Simulation summary

GFN1-xTB (tight binding) run on rhombohedral Sn6GeSi9 (space group No. 160) finished: elastic constant C44 = 15.28 GPa, VRH Poisson's ratio = 0.410, Vickers hardness predicted by an empirical model = 1.724 GPa, aggregate compressional wave velocity VP = 4.252 km s⁻¹, vt (polycrystal) = 1.662 km s⁻¹, Debye temperature from elastic constants = 189.2 K
GGA-PBE run on cubic EuTe (space group No. 225) finished: maximum spin magnetic moment on a single atom = 7.025 Bohr magnetons [measured: ordered moment 6.94 μB (NaCl type, for Eu, extrapolated to 0 K)]